Simulation summary

r²SCAN+SOC predicts that CsInSe2 (space group C2/c, #15) has a formation energy from the elements of -1.12 eV per atom.
r²SCAN gives SrFe2SiP (space group I4mm, #107) a formation energy from the elements of -0.46 eV per atom.